First-principles data

gaseous Ru(Me-amd)2(CO)2⁻, anion of: dicarbonylbis(N,N'-dimethylacetamidinato)ruthenium / ωB97M-V//ωB97X-D3(BJ) / ground-state spin multiplicity (2S + 1): 2
gaseous MoSF, name: fluorosulfidomolybdenum / CCSD(T)//ωB97X-D3(BJ) (remark: not checked against measurements; spin-contaminated) / vertical IE: 8.73 eV / adiabatic ionization energy: 8.47 eV
amorphous BN with sp² bonding, one Xe atom, lowest-energy site in one cell, centered 3.12 Å from the nearest atom of the pristine glass, shortest contact Xe–B 3.16 Å / PBE0-D3(BJ) on r2SCAN+rVV10 geometries (remark: not checked against measurements; the glass is a bond-switching model) / solution energy E_sol (gas-phase reference, negative = bound): -0.16 eV
amorphous SiO2 with 4.1 OH groups/nm², O atom (in C3H9O3Si; bonded to C and Si; accepting an H bond from O) of the adsorbed product of the step O-H* + SiPh(OMe)3 → O-Si(OMe)3* + C6H6, adsorption density 0.69 nm⁻² / r2SCAN+rVV10 (remark: one small patch, and a learned potential made the glass; the surface is metastable, as it has a lower form; the product may have lower forms) / bond distance R(O–C): 1.44 angstrom / bond distance R(O–Si): 1.64 angstrom / accepted H-bond length (H···acceptor, O donor): 1.76 angstrom / height along the surface normal, measured from the adsorbate-free slab's topmost heavy atom: 0.7 angstrom
HF2⁻-induced splitting of the Si–N bond of the water-solvated silicon nitride cluster SiF3-NHSi(OH)3, associative attack at 1 molar etchant, with 3 more water molecules included explicitly / ωB97M-V/C-PCM//B3LYP-D4 (remark: this method missed its lab check) / ΔG(separated reactants → TS4) at 25 °C (H transfer with Si–N bond breaking): -40.5 kJ mol⁻¹ / Gibbs free energy change from the separated reactants to the product complex at 25 °C: -86.9 kJ mol⁻¹
bare Cu(111) surface, reaction Hf(NMe2)4 → C8H23HfN4* + H* (by C-H scission; Hf(NMe2)4 = tetrakis(dimethylamido)hafnium) at a full inhibitor layer of 3-hexyne (bound by hexyne → C6H9* + ½ H2; 2.7 per nm²), less one molecule per cell,, 1.48 nm² supercell, gas pressure 10 Pa / transition-state theory on rev-vdW-DF2//r2SCAN+rVV10 (remark: not checked against measurements; an unconfirmed saddle; assumes that the H is carried off; the inhibitors move aside, over an unknown barrier; with estimated vibrations) / base-10 logarithm of the per-site net rate in s⁻¹ at 150 °C, assuming no competing reactions: -9.9 / base-10 logarithm of the per-site net rate in s⁻¹ at 250 °C, assuming no competing reactions: -9.1 / base-10 logarithm of the per-site net rate in s⁻¹ at 350 °C, assuming no competing reactions: -8.4
one Pd atom filling a single Mo vacancy 3.1 Å beneath the Si-terminated (112) facet of tetragonal-phase MoSi2 / rev-vdW-DF2 (remark: this method missed its lab check on pure metals) / Pd-for-Mo substitution energy vs. solid palladium and molybdenum: 1.15 eV / seg. energy (ref. like site at depth 5.0 Å, negative favors this site): -0.49 eV
gaseous SiH3(NC4H8), name: (pyrrolidino)silane / ωB97M-V without VV10//ωB97X-D3(BJ) (remark: not checked against measurements) / mean static electronic polarizability volume α′: 12.4 Å³
cyclo[C(CH3)(SiCl2)CHCHCHCH] adsorbed on Sc/Si-terminated ScSi(010) (axes c < a < b) / rev-vdW-DF2 (remark: some starts fell apart, so it may be short-lived) / shortest Si–Sc bond length between adsorbate and surface: 2.73 angstrom / shortest Cl–Sc bond length between adsorbate and surface: 2.56 angstrom / shortest C–Sc bond length between adsorbate and surface: 2.60 angstrom / largest C-C bond length inside the adsorbate: 1.56 angstrom / d_C–Si of the adsorbed species: 1.97 angstrom / longest Si–Cl bond in the adsorbed species: 2.31 angstrom
polar orthorhombic (Pca21) HfO2 with 12.5% Ce on the cation sites, the dopants filling adjacent cation planes in turn, normal to the b axis, no external stress, supercell composition Hf28Ce4O64 / PBEsol / average low-frequency dielectric constant at constant strain: 25.7 / static k value along the long a-axis at fixed strain: 22.1 / clamped static relative permittivity along b: 27.3 / polar-axis (c) static dielectric constant, strain-clamped: 27.8
reaction Ru(Cp)* + O* → Ru* + cyclo[CH(O)CHCHCHCH]* on Ru(0001) / rev-vdW-DF2 (remark: the saddle is only one stage's, and another may be higher; DFT didn't follow the whole path) / Ru–C distance in the transition state, breaking bond: 2.31 angstrom / length of the forming C-O bond in the transition state: 1.48 angstrom / TS imaginary mode frequency with a frozen slab (absolute value): 126 cm^-1 / net Bader charge of the adsorbate at the transition state: -0.89 e / change in forward activation energy on including zero-point energy: -0.09 eV
monoclinic ZrO2 (space group P21/c), Al on Zr's site next to F on O's site, charge 0, on the O site with 3 Zr at 2.05 to 2.16 Å, atom: F with 2 Zr at 2.20 to 2.27 Å, 1 Al at 2.36 Å and 5 O at 2.61 to 2.80 Å, part of the defect / r2SCAN / net Bader charge on F in the ground state: -0.82 e
initially bare monoclinic HfO2(-111), then modified (O replaced by 2 Br: 0.8 per nm²), recoil ejection of Br from the surface, PKA: Br with 2 Br–Hf bonds to the surface, depth from topmost atom: 0.20 Å, direction: outward normal, cell: 1.31 nm², temperature: 0 K / r2SCAN (remark: not checked against measurements) / vertical dissociation energy for removing a neutral bromine atom at fixed geometry: 5.16 eV
bismuth scandate (space group R3c) / DD-PBE0 on r2SCAN+rVV10 geometries / theoretical energy band gap: 4.34 eV
otherwise H-terminated Si(001)-(2×1), reaction SiH2CH3* + H* → SiH2* + CH4(g) (elimination from an adsorbed fragment; the group's CH3 leaves with the other site's H) at the two atoms of one dimer (Si-SiH2CH3 and Si-H), cell cross-section 2.36 nm² parallel to the surface / r2SCAN+rVV10 (remark: not checked against measurements; may be too high, as the path was followed without spin; the path's product lies well above the lowest) / activation energy of the reverse reaction starting from the adsorbed products: 0.63 eV
wurtzite AlN with B on 16.7% of the cation sites, (0001) film at +1% biaxial strain, one quasi-random Al40B8N48 cell / r2SCAN+rVV10 (remark: not checked against measurements) / static k value perpendicular to the c-axis at fixed strain: 9.15 / c-axis static dielectric constant, strain-clamped: 10.09
a bilayer of WSSe (Se-W-S from the bottom) on MoSSe (Se-Mo-S from the bottom) midway between AbA BaB and AbA CbC stacking, sites lettered from the bottom, anions in capitals, strained to a common lattice / LDA (remark: not checked against measurements) / relative stacking energy (AbA BaB set to zero): 30.46 meV per unit cell / interlayer separation measured between the facing planes of atoms: 3.158 angstrom / electrostatic potential of the top vacuum region relative to the bottom one: -1272.4 mV
HCl on NH2/H-terminated AlN(10-10), one NH2 per top Al and one H per top N, adsorbed as the whole molecule, 1.08 per square nanometre / r2SCAN+rVV10 (remark: not checked against measurements; at best metastable, as a reacted form is lower in r2SCAN+rVV10) / ΔE_ads (negative means binding): -0.18 eV
rocksalt-structured MgO/BeO superlattice with (001) interfaces, period of 1 + 1 cation layers, stress-free P21 structure, a ≤ b in pseudocubic notation / PBEsol on r2SCAN+rVV10 geometries (remark: not checked against measurements; the rock-salt cell is probably only metastable) / average a-axis dynamical effective charge of oxygen: -1.92 e / average Born effective charge of O along the b axis: -1.76 e / mean Born effective charge Z*cc of O: -1.89 e
the aqueous cleavage of the Si-H bond of Si(OSiH3)3-H (a cluster model of silicon's native oxide) by OH⁻ with N(CH3)4⁺, 3 further explicit waters, etchant at 1 mol/L, its parts already together, associative path / r2SCAN-D4/SMD//B3LYP-D4 (remark: this method missed its lab check) / free energy of the pre-reaction complex with respect to the isolated reactants at 25 °C: 34.6 kJ mol⁻¹ / free energy of the Si–O bond-forming transition state TS1 relative to the isolated reactants at 25 °C: 43.4 kJ mol⁻¹ / Gibbs free energy of the first intermediate (adduct) relative to the separated reactants at 25 °C: -3.2 kJ mol⁻¹ / ΔG of TS2 vs. separated reactants (Si–H cleavage, 25 °C): 34.1 kJ mol⁻¹ / Gibbs free energy of the second intermediate (bond cleaved, new group on the central atom) relative to the separated reactants at 25 °C: 2.1 kJ mol⁻¹ / Gibbs free energy of TS3 (H transfer) relative to the separated reactants at 25 °C: 25.2 kJ mol⁻¹
gas-phase dissociation c-C3F6 → C3F5 (SMILES F[C]1C(F)(F)C1(F)F) + F, parent molecule: hexafluorocyclopropane / PBE0-D3(BJ)//ωB97X-D3(BJ) (remark: not checked against measurements) / bond dissociation energy at 0 K: 4.84 eV
amorphous Al2O3 with 7.2 OH/nm², MoO2Cl2 adsorbed on a full inhibitor layer of butyl(dimethylamino)dimethylsilane (bound by SiMe2(nBu)(NMe2) + H* → SiC6H15* + C2H7N; 2.7 per nm²), less one molecule per cell,, cell footprint 1.11 nm² / optB88-vdW//r2SCAN+rVV10 (remark: not checked against measurements; includes a rearrangement of the surface; one patch of a glass that a learned potential made; the reference layer relaxed to a lower form; the slab has a lower form) / energy change on adsorption of the intact molecule (negative if bound): -0.98 eV
tungsten disilicide (space group I4/mmm), C11b crystal, pulled along [100], hydrostatic confining pressure held at 4 GPa, other stresses relaxed, stress and strain exclude the hydrostatic preload / r2SCAN (remark: not checked against measurements; in r2SCAN an instability sets in before the peak) / ideal tensile strength (first maximum of the true stress): 42.2 GPa / engineering tensile strain at peak stress: 15 %
isolated neutral Ar–Sb atom pair, lowest-energy state found, classical scattering from the repulsive branch, as a function of c.m. collision energy / scalar-relativistic LDA (remark: not checked against measurements) / momentum-transfer cross section at 100 eV: 4.64 Å² / momentum-transfer cross section at 300 eV: 2.73 Å² / momentum-transfer cross section at 1000 eV: 1.39 Å² / momentum-transfer cross section at 3000 eV: 0.678 Å²